Simulation summary

We ran diffusion Monte Carlo on cohesion (with LDA's fixed nodes) on orthorhombic BeSiN2 (Pna21) and found that its DMC cohesive energy is 5.90 eV per atom.

We ran diffusion Monte Carlo on cohesion (with LDA's fixed nodes) on alpha-boron suboxide and found that its DMC cohesive energy is 6.34 eV per atom.